First-principles data

When an isolated sheet of MoReSSe₇W₂ is calculated with r2SCAN (remark: doubtful), the workfunction is 3.77 eV.